Simulation summary

HSE06 on r2SCAN geometries predicts that an O atom (bonded to 3 In and 1 Ga; 2.62 Å from the defect) at interstitial H (charge +1; as a hydroxyl; nearest metals Zn at 2.2 Å, Ga at 2.4 Å, Zn at 2.4 Å, In at 2.6 Å and In at 2.8 Å) in a-InGaZnO (In:Ga:Zn = 2:1:1) (remark: such values missed their lab check; a learned potential made the glass) has a NQCC C_Q for ¹⁷O of -2.15 MHz.
r2SCAN predicts that an O atom (bonded to 3 In and 1 Ga; 2.39 Å from the defect) at an O vacancy (charge +2; the missing O was bonded to 3 In and 1 Ga; nearest metals Ga at 2.1 Å, In at 2.3 Å, In at 2.6 Å, In at 2.6 Å and Ga at 3.3 Å) in low-density non-crystalline InGaZnO$_{4}$ (mass density 5.53 g/cm³) (remark: such values missed their lab check; a learned potential made the glass; includes a lasting rearrangement of the glass) has a NQCC C_Q for ¹⁷O of 1.09 MHz and a η$_{Q}$ of 0.29.
HSE06 on r2SCAN geometries gives an O atom (bonded to 2 In and 2 Zn; 2.88 Å from the defect) at an O vacancy (charge 0; the missing O was bonded to 3 In and 1 Zn; nearest metals In at 1.9 Å, In at 2.2 Å, Zn at 2.3 Å, In at 2.3 Å and Zn at 3.2 Å) in a-InGaZnO (In:Ga:Zn = 4:2:3) (remark: such values missed their lab check; a learned potential made the glass; it may ionize in a larger cell) a NQCC C_Q for ¹⁷O of 2.45 MHz.
HSE06 on r2SCAN geometries gives an O atom (bonded to 2 In and 2 Zn; 2.51 Å from the defect) at interstitial H (charge +1; as a hydroxyl; nearest metals Ga at 2.4 Å, Zn at 2.5 Å, Zn at 2.6 Å, Zn at 3.1 Å and Ga at 3.2 Å) in amorphous In-Ga-Zn oxide (In:Ga:Zn = 5:1:3) (remark: such values missed their lab check; a learned potential made the glass; includes a lasting rearrangement of the glass; the sign means little, as η is near 1) a NQCC C_Q for ¹⁷O of 1.29 MHz.
r2SCAN gives an O atom (bonded to 1 In and 2 Ga at 1.84 to 2.08 Å) in amorphous In-Ga oxide (In:Ga = 3:1) (defect-free, quenched sample 2) (remark: such values missed their lab check; a learned potential made the glass) a NQCC C_Q for ¹⁷O of 5.62 MHz and a η$_{Q}$ of 0.10.
HSE06 on r2SCAN geometries predicts that an O atom (bonded to 1 In, 1 Ga and 1 Zn; 2.76 Å from the defect) at an O vacancy (charge 0; the missing O was bonded to 3 In; nearest metals In at 1.8 Å, In at 2.0 Å, In at 2.6 Å, Ga at 3.4 Å and Ga at 4.0 Å) in a-InGaZnO (In:Ga:Zn = 1:2:1) (remark: such values missed their lab check; a learned potential made the glass; includes a lasting rearrangement of the glass) has a NQCC C_Q for ¹⁷O of 6.35 MHz.
LAK on r2SCAN geometries predicts that an O atom (bonded to 2 Ga; 3.18 Å from the defect) at an O vacancy holding two H (charge 0; as two H on metals; the missing O was bonded to 3 Ga; nearest metals Ga at 1.6 Å, Ga at 2.0 Å, Ga at 2.1 Å, Ga at 3.5 Å and Ga at 3.5 Å) in amorphous oxide of Ga and Zn in the atomic ratio 5:1 (remark: such values missed their lab check; a learned potential made the glass; the sign means little, as η is near 1) has a NQCC C_Q for ¹⁷O of -4.54 MHz.
r2SCAN predicts that an O atom (bonded to 1 In and 3 Zn; 3.15 Å from the defect) at interstitial H (charge -1; as H on metal; nearest metals Zn at 1.6 Å, Zn at 1.7 Å, Zn at 2.4 Å, Zn at 2.6 Å and Zn at 3.1 Å) in amorphous oxide of In and Zn in the atomic ratio 1:5 (remark: such values missed their lab check; a learned potential made the glass; usually not the lowest form at this charge) has a NQCC C_Q for ¹⁷O of 2.23 MHz and a η$_{Q}$ of 0.48.
r2SCAN gives an O atom (bonded to 3 Ga; 3.42 Å from the defect) at an O vacancy holding one H (charge -1; as H on metal; the missing O was bonded to 3 Ga; nearest metals Ga at 1.1 Å, Ga at 1.6 Å, Ga at 2.5 Å, Ga at 3.1 Å and Ga at 3.4 Å) in Ga$_{2}$O$_{3}$ (amorphous) (remark: such values missed their lab check; a learned potential made the glass; metals trap two of the electrons, and in HSE06 such forms are almost never as stable as charge +1) a NQCC C_Q for ¹⁷O of 5.97 MHz and a η$_{Q}$ of 0.46.
LAK on r2SCAN geometries predicts that an O atom (bonded to 3 In and 1 Ga; 2.75 Å from the defect) at an O vacancy holding two H (charge +2; as one H on metal and a hydroxyl; the missing O was bonded to 2 In, 1 Ga and 1 Zn; nearest metals In at 2.1 Å, Zn at 2.2 Å, In at 2.2 Å, Ga at 2.4 Å and Ga at 3.7 Å) in a-InGaZnO (In:Ga:Zn = 10:1:1) (remark: such values missed their lab check; a learned potential made the glass; the sign means little, as η is near 1) has a NQCC C_Q for ¹⁷O of -2.62 MHz.
LAK on r2SCAN geometries predicts that an O atom (bonded to 2 Ga and 1 Zn; 3.16 Å from the defect) at an O vacancy (charge +2; the missing O was bonded to 3 Ga; nearest metals Ga at 2.0 Å, Ga at 2.2 Å, Ga at 2.4 Å, Zn at 3.1 Å and Ga at 3.1 Å) in amorphous oxide of Ga and Zn in the atomic ratio 2:1 (remark: such values missed their lab check; a learned potential made the glass) has a NQCC C_Q for ¹⁷O of 5.58 MHz.
HSE06 on r2SCAN geometries predicts that an O atom (neighbours Ga at 1.81 Å (which has 4 O), Ga at 1.82 Å (4 O), Zn at 2.30 Å (5 O); 2.85 Å from the defect) at interstitial H (charge -1; as H on metal; nearest metals Zn at 1.7 Å, Zn at 2.1 Å, Ga at 2.5 Å, In at 3.2 Å and Zn at 3.4 Å) in a-InGaZnO (In:Ga:Zn = 1:3:2) (remark: such values missed their lab check; a learned potential made the glass; usually not the lowest form at this charge) has a NQCC C_Q for ¹⁷O of 4.58 MHz and a η$_{Q}$ of 0.88.
r2SCAN predicts that an O atom (neighbours Zn at 1.84 Å (which has 3 O), Zn at 1.92 Å (4 O), Zn at 2.01 Å (4 O), Zn at 2.12 Å (5 O); 2.83 Å from the defect) at an O vacancy (charge +2; the missing O was bonded to 2 In and 1 Zn; nearest metals In at 2.3 Å, Zn at 2.3 Å, In at 2.7 Å, Zn at 2.8 Å and Zn at 2.9 Å) in amorphous In-Zn oxide (In:Zn = 1:3) (remark: such values missed their lab check; a learned potential made the glass) has a NQCC C_Q for ¹⁷O of 2.77 MHz and a η$_{Q}$ of 0.14.
r2SCAN predicts that an O atom (bonded to 3 In and 1 Zn; to 2 In and 1 Zn without the defect; 2.93 Å from the defect) at interstitial H (charge -1; as H on metal; nearest metals Ga at 1.6 Å, Zn at 2.1 Å, In at 3.1 Å, Zn at 3.2 Å and In at 3.3 Å) in a-InGaZnO (In:Ga:Zn = 3:1:2) (remark: such values missed their lab check; a learned potential made the glass; usually not the lowest form at this charge; includes a lasting rearrangement of the glass) has a NQCC C_Q for ¹⁷O of -2.73 MHz and a η$_{Q}$ of 0.79.
HSE06 on r2SCAN geometries gives an O atom (of a hydroxyl; neighbours Ga at 1.93 Å (which has 5 O), In at 2.19 Å (6 O); H at 1.001 Å; 1.0 Å from the defect) at interstitial H (charge -1; as a hydroxyl; nearest metals Ga at 2.3 Å, In at 2.5 Å, In at 2.7 Å, In at 2.9 Å and Zn at 3.2 Å) in amorphous In-Ga-Zn oxide (In:Ga:Zn = 2:2:1) (remark: such values missed their lab check; a learned potential made the glass; metals trap two of the electrons, and in HSE06 such forms are almost never as stable as charge +1) a NQCC C_Q for ¹⁷O of 5.33 MHz and a η$_{Q}$ of 0.40.